Computed values

| compound | symmetry | case | method | remark | result | experiment |
|---|---|---|---|---|---|---|
| GaAl2PAs2 | P3m1 | (11-20) surface, 7.9 Å film | rev-vdW-DF2 | - | calculated band gap 1.15 eV | - |
| Mo$_{4}$S$_{3}$Se$_{4}$Te | Pm | neutral vacancy on the Mo sublattice (next to 3 S, 2 Se and 1 Te), supercell size: 24 atoms, reference: pure elements | PBE+D3(BJ) | - | formation energy 4.71 eV | - |
| ordered Hf$_{0.5}$Zr$_{0.5}$N | P$\bar{6}$m2 | neutral vacancy on the Zr sublattice, supercell size: 36 atoms, reference: pure elements | PET-OMat-S (machine-learned potential) | - | formation energy 3.68 eV | - |
| CdMnTe$_{2}$ | P$\bar{3}$m1 | (10$\bar{1}$0) surface plane, 14.7 Å slab | DFT-PBE | not the ground state | density of states within about 0.2 eV of the Fermi level 0.304 states/eV per atom; spin polarisation near the Fermi level 0.67 %; largest spin moment on one atom 4.216 μB | - |
| ScNbB$_{2}$ | Pmn2$_{1}$ | - | DFT-PBE | - | lowest optical phonon at the zone centre (negative if imaginary) 168.1 cm⁻¹ | - |
| FeTi$_{2}$S$_{4}$ | C2/m | - | vdW-DF-C09 | - | density of states within about 0.2 eV of the Fermi level 0.544 states/eV per atom | - |
| Zr$_{3}$Cu$_{2}$Pd$_{2}$Si$_{2}$ | Amm2 | - | DFT (LDA) | doubtful: it includes the strain energy of another functional's geometry | energy of mixing from Zr3Cu4Si2 and Zr3Pd4Si2 in the P31m structure -41.78 meV/atom | - |
| MnFe2Co2 | Immm | - | r2SCAN+rVV10 | - | net magnetic moment 2.39 μB/atom | - |
| rhombohedral graphite (C) | R-3m | sheet, 2 layers | rev-vdW-DF2 | - | lowest optical phonon at the zone centre (negative if imaginary) -41.72 cm⁻¹ | - |
| Zr$_{2}$Al | I4/mcm | (101) surface plane, 4.2 Å slab | DFT-PBE | - | calculated band gap 0.00 eV | bulk Zr2Al (phase not stated): band gap 0 eV (metallic, no gap) |
| AuInTe$_{2}$ | P3m1 | (11$\bar{2}$0) surface plane, 4.5 Å slab | DFT-PBEsol | - | electron affinity 3.89 eV | - |
| NaLiCu$_{2}$O$_{4}$ | P$\bar{1}$ | - | LDA+U | doubtful: it relaxed to a cell whose proportions differ from the given one's by over 8% | volume 9.6 Å³/atom | - |
| Ga4PAsSb2 | Cm | (010) surface, 6.2 Å film | DFT-PBEsol | - | electron affinity 4.84 eV | - |
| Cu3Sn | Pmmn | (100) surface, 8.7 Å film | DFT (LDA) | doubtful: it includes the strain energy of another functional's geometry | surface energy 1.54 J/m2 | - |
| CrVO$_{4}$ | I4$_{1}$md | (110) surface plane, 6.8 Å slab | DFT-PBE | - | electron affinity 5.94 eV | - |
| ordered ZnS$_{0.5}$Se$_{0.5}$ | R3m | neutral Zn-on-S antisite, supercell size: 28 atoms, reference: pure elements | MACE-MPA-0 (machine-learned potential) | - | formation energy 3.66 eV | - |